Computed values

InGaZnO4 (R3m) with F on 2.78% of the O sites (1.4×10²¹ cm⁻³), crystal with Ga and Zn in separate layers, periodic array of neutral dopants, site beside 1 Ga and 3 Zn, at the undoped r2SCAN lattice, second-lowest competing form, moved to the site beside 1 Zn and 3 In, site symmetry m / r2SCAN (remark: not checked against measurements) / energy relative to the preferred form with site symmetry m 0.15 eV / average distance from F to its nearest neighbors 2.277 Å / d_min(F–NN) 2.102 Å / longest bond distance from F to its first coordination shell 2.336 Å / off-centre displacement of fluorine 0.08 Å
SnO2 (P42/mnm) with a substitutional bromine concentration of 1.7×10²¹ cm⁻³ (3.12% of the oxygen positions), periodic array of neutral dopants, at the undoped r2SCAN lattice, a competing form, site symmetry mm2 / r2SCAN (remark: not checked against measurements) / energy relative to the preferred form with site symmetry m 0.04 eV / average distance from Br to its nearest neighbors 2.449 Å / d_min(Br–NN) 2.415 Å / longest bond distance from Br to its first coordination shell 2.466 Å / off-centre displacement of bromine 0.07 Å
monoclinic β-Ga2O3 (C2/m) with 4.17% of the Ga atoms replaced by Al (1.6×10²¹ cm⁻³), periodic array of neutral dopants, site beside 6 O, at the undoped r2SCAN lattice, a competing form, moved to the site beside 4 O, site symmetry m / r2SCAN (remark: not checked against measurements) / energy relative to the preferred form with site symmetry m 0.06 eV / average distance from Al to its nearest neighbors 1.777 Å / d_min(Al–NN) 1.768 Å / longest bond distance from Al to its first coordination shell 1.802 Å / off-centre displacement of aluminum 0.01 Å
heavily doped β-Ga2O3 (C2/m) in which Nb occupies 2.5% of the Ga positions (N_Nb = 9.5×10²⁰ cm⁻³), periodic array of neutral dopants, site beside 6 O, at the undoped r2SCAN lattice, a competing form, moved to the site beside 4 O, site symmetry m / r2SCAN (remark: not checked against measurements) / energy relative to the preferred form with site symmetry m 0.66 eV / average distance from Nb to its nearest neighbors 1.933 Å / d_min(Nb–NN) 1.865 Å / longest bond distance from Nb to its first coordination shell 1.977 Å / off-centre displacement of niobium 0.37 Å / magnetic moment per dopant atom 1 μ_B
3.0×10²¹ cm⁻³ Te-doped SiC (polytype 4H, P63mc, Si-site dopant fraction 6.25%), periodic array of neutral dopants, site beside 4 C (quasi-cubic), at the undoped r2SCAN lattice, a competing form, moved to the site beside 4 C (hexagonal), site symmetry 3m / r2SCAN (remark: not checked against measurements) / energy relative to the preferred form with site symmetry m 0.42 eV / average distance from Te to its nearest neighbors 2.116 Å / d_min(Te–NN) 2.023 Å / longest bond distance from Te to its first coordination shell 2.396 Å / off-centre displacement of tellurium 0.46 Å
N-doped 4H-SiC (P6₃mc, 1.56% of Si sites substituted, 7.6×10²⁰ cm⁻³), periodic array of neutral dopants, site beside 4 C (quasi-cubic), at the undoped r2SCAN lattice, second-lowest competing form, moved to the site beside 4 C (hexagonal), site symmetry 3m / r2SCAN (remark: not checked against measurements) / energy relative to the preferred form with site symmetry m 0.05 eV / average distance from N to its nearest neighbors 1.807 Å / d_min(N–NN) 1.603 Å / longest bond distance from N to its first coordination shell 2.418 Å / off-centre displacement of nitrogen 0.34 Å / magnetic moment per dopant atom 1 μ_B
heavily doped β-Ga2O3 (C2/m) in which F occupies 1.67% of the O positions (N_F = 9.5×10²⁰ cm⁻³), periodic array of neutral dopants, site beside 3 Ga (1 of them tetrahedral), at the undoped r2SCAN lattice, a competing form, moved to the site beside 4 Ga, site symmetry m / r2SCAN (remark: not checked against measurements) / energy relative to the preferred form with site symmetry m 0.20 eV / average distance from F to its nearest neighbors 2.187 Å / d_min(F–NN) 1.943 Å / longest bond distance from F to its first coordination shell 2.305 Å / off-centre displacement of fluorine 0.16 Å
monoclinic β-Ga2O3 (C2/m) with 8.33% of the Ga atoms replaced by Nb (3.2×10²¹ cm⁻³), periodic array of neutral dopants, site beside 6 O, at the undoped r2SCAN lattice, a competing form, moved to the site beside 4 O, site symmetry m / r2SCAN (remark: not checked against measurements) / energy relative to the preferred form with site symmetry m 0.95 eV / average distance from Nb to its nearest neighbors 1.966 Å / d_min(Nb–NN) 1.881 Å / longest bond distance from Nb to its first coordination shell 2.026 Å / off-centre displacement of niobium 0.27 Å / magnetic moment per dopant atom 1.63 μ_B